{"compound": "KYS2 (potassium yttrium sulfide)", "space_group": "#166", "method": "r²SCAN+rVV10", "magnetic moment [μB per atom]": 0.00}
{"compound": "Ti2Ta2C2Sb", "space_group": "#194", "method": "r²SCAN", "magnetic moment [μB per atom]": 0.00}
{"compound": "MnO(PO4)", "space_group": "#62", "method": "r²SCAN+U", "magnetic moment [μB per atom]": 0.00}
{"compound": "Pb3Bi2S6 (lead bismuth sulfide)", "space_group": "#166", "method": "r²SCAN+rVV10", "magnetic moment [μB per atom]": 0.00}
{"compound": "Zn2SiO4", "space_group": "Pbca", "method": "r²SCAN", "magnetic moment [μB per atom]": 0.00}
{"compound": "La12ZrPd12Sn11", "space_group": "Amm2", "method": "r²SCAN", "magnetic moment [μB per atom]": 0.01}
{"compound": "Mo2Sn30Ge15Si15Bi2", "space_group": "P1", "method": "r²SCAN", "remark": "the magnetic order is undecided", "magnetic moment [μB per atom]": 0.00}
{"compound": "Ti4Cu2Au3C3 (titanium copper gold carbide)", "space_group": "#194", "method": "r²SCAN", "magnetic moment [μB per atom]": 0.00}
{"compound": "TlBeAlO4 (thallium beryllium aluminum oxide)", "space_group": "#62", "method": "r²SCAN", "magnetic moment [μB per atom]": 0.00}
{"compound": "disodium peroxide", "space_group": "#64", "method": "PBEsol", "magnetic moment [μB per atom]": 0.00}
{"compound": "AuHf18Sn5O48 (gold hafnium tin oxide)", "space_group": "#3", "method": "r²SCAN", "remark": "the magnetic order is undecided", "magnetic moment [μB per atom]": 0.01}
{"compound": "AgSc31Se32S16", "space_group": "#1", "method": "r²SCANh", "magnetic moment [μB per atom]": 0.00}
{"compound": "EuHgSn2P2", "space_group": "P-3m1", "method": "r²SCAN+rVV10", "remark": "the magnetic order is undecided", "magnetic moment [μB per atom]": 1.17}
{"compound": "Li3GeBO5", "space_group": "#33", "method": "r²SCAN", "magnetic moment [μB per atom]": 0.00}
{"compound": "Y7HfGeW7O32", "space_group": "#1", "method": "r²SCAN+U", "remark": "the magnetic order is undecided", "magnetic moment [μB per atom]": 0.15}
{"compound": "Cu3PO4", "space_group": "P-43n", "method": "r²SCAN+U", "magnetic moment [μB per atom]": 0.00}
{"compound": "cadmium tin diarsenide", "space_group": "#160", "method": "r²SCAN+rVV10", "magnetic moment [μB per atom]": 0.00}
{"compound": "actinium oxide iodide", "space_group": "#129", "method": "r²SCAN+rVV10", "magnetic moment [μB per atom]": 0.00}
{"compound": "La2Ru3Ge3 (lanthanum ruthenium germanide)", "space_group": "#129", "method": "r²SCAN", "magnetic moment [μB per atom]": 0.00}
{"compound": "CsSeS3", "space_group": "#5", "method": "r²SCAN+rVV10", "magnetic moment [μB per atom]": 0.00}
{"compound": "ZnPdSe2", "space_group": "P42/mmc", "method": "r²SCAN", "magnetic moment [μB per atom]": 0.00}
{"compound": "SrNb3O6 (strontium niobium oxide)", "space_group": "#174", "method": "r²SCAN", "remark": "the magnetic order is undecided", "magnetic moment [μB per atom]": 0.02}
{"compound": "BaSrNdAlSe5", "space_group": "#69", "method": "r²SCAN", "remark": "4f moments left out", "magnetic moment [μB per atom]": 0.00}
{"compound": "Mg9Sb2AsN3", "space_group": "#123", "method": "r²SCAN+rVV10", "magnetic moment [μB per atom]": 0.00}